Calculated properties

Mg5Cd3C4 (No. 215); DFT-LDA (remark: doubtful: it includes the strain energy of another functional's geometry); mixing enthalpy with respect to Fm-3m Mg2C and Fm-3m Cd2C: -51.06 meV/atom